DFT results

Ni$_{17}$B$_8$ in Fm$\bar{3}$m, (3 3 1) face, nonmagnetic calculation | r²SCAN | surface energy σ: 2.1 J/m^2
HfW$_7$ in Im$\bar{3}$m, (1 1 0) face | PBEsol | surface energy σ: 3.3 J/m^2
Cd5In6Al4S20 in I-4, (120) surface | r2SCAN+rVV10 | surface energy σ: 0.8 J/m^2
Se$_4$N$_4$ (tetraselenium tetranitride) in C2/c, (0 0 1) face | r2SCAN+rVV10 | surface energy σ: 0.2 J/m^2
La$_2$AlRuO$_6$ in P2$_1$/c, (0 0 1) face | r²SCAN | surface energy σ: 1.4 J/m^2
TiIrP in F$\bar{4}$3m, (3 3 1) face | r²SCAN (remark: may be polar) | surface energy σ: 2.1 J/m^2
Ta$_4$Ni$_3$IrPt$_4$ in Pm, (1 0 $\bar{1}$) face, nonmagnetic calculation | r²SCAN | surface energy σ: 2.5 J/m^2
BiPtO in P4/nmm, (001) surface | r2SCAN+rVV10 | surface energy σ: 0.5 J/m^2
Ni$_2$Ga$_2$Si in P3m1, (10$\bar{1}$0) face, nonmagnetic calculation | r²SCAN | surface energy σ: 1.3 J/m^2
U$_2$Co$_3$Be in P6$_3$/mmc, (20$\bar{2}$3) face, nonmagnetic calculation | PBEsol | surface energy σ: 2.8 J/m^2
Nb$_3$GaSi$_5$ in C2, (1 1 0) face | r²SCAN | surface energy σ: 2.1 J/m^2
RbTaO$_3$ (rubidium tantalate) in P6$_3$/mmc, (10$\bar{1}$0) face | r²SCAN (remark: may be polar) | surface energy σ: 1.1 J/m^2
Mg$_2$Cd$_2$Te$_3$Se in C2, (3 0 $\bar{1}$) face | r2SCAN+rVV10 | surface energy σ: 0.5 J/m^2
BaAuInS3 in Cmcm, (131) surface | r2SCAN+rVV10 | surface energy σ: 0.4 J/m^2
BaSrAlTaO$_6$ in P4/nmm, (1 1 2) face | r²SCAN | surface energy σ: 1.4 J/m^2
Lu$_6$Pt$_7$Cu in R$\bar{3}$, (4$\bar{3}$$\bar{1}$1) face | r²SCAN | surface energy σ: 1.4 J/m^2
Be$_5$Sb$_2$Te$_4$ in Pnma, (1 1 0) face | r2SCAN+rVV10 | surface energy σ: 0.6 J/m^2
CuV$_2$O$_6$ (copper metavanadate) in Pbam, (0 1 0) face | r2SCAN+U+rVV10 | surface energy σ: 0.3 J/m^2
Li$_2$CaMg$_4$Al$_2$N$_6$ in P$\bar{1}$, (0 0 1) face | r²SCAN | surface energy σ: 1.2 J/m^2
Ti$_6$WO$_3$ in P6$_3$/mmc, (11$\bar{2}$3) face | r²SCAN | surface energy σ: 2.3 J/m^2
InSn2Bi in Pmmn, (010) surface | r2SCAN+rVV10 | surface energy σ: 0.6 J/m^2
TiTaMo$_4$ in P4/mmm, (1 1 0) face | r²SCAN | surface energy σ: 2.9 J/m^2
K2DyReO6 in Fm-3m, (311) surface | r²SCAN | surface energy σ: 1.2 J/m^2
SrCu$_6$In$_6$ in Immm, (1 1 0) face | r²SCAN | surface energy σ: 0.8 J/m^2
Zn$_4$GaAl$_5$S$_{12}$ in P1, (1 0 $\bar{1}$) face | r²SCAN | surface energy σ: 0.5 J/m^2
TiVC2 in R-3m, (10-14) surface | r2SCAN+rVV10 | surface energy σ: 1.8 J/m^2
CoScTe in F-43m, (110) surface, no spin | r²SCAN | surface energy σ: 1.3 J/m^2
LaCrSi$_2$ in Cmcm, (1 1 1) face | r²SCAN | surface energy σ: 1.3 J/m^2
Mg$_{14}$Cd$_7$Zn$_{14}$GeSe$_{34}$ in Cm, (0 1 0) face | r²SCAN | surface energy σ: 0.4 J/m^2
Hf$_4$OsIrPd$_2$Sn$_2$AsTe in R3m, (10$\bar{1}$1) face | r²SCAN (remark: may be polar) | surface energy σ: 1.8 J/m^2
Cs3Sc6O4N4 in P21/m, (001) surface | r2SCAN+rVV10 | surface energy σ: 0.1 J/m^2
Ca$_4$LaPd$_3$ in I4/mcm, (1 1 2) face | r²SCAN | surface energy σ: 0.7 J/m^2